Simulation summary

At the r2SCAN meta-GGA level, Fe2Co5SiB2 (space group P4/mbm, no. 127) shows a calculated VBM–CBM gap of 0.00 eV.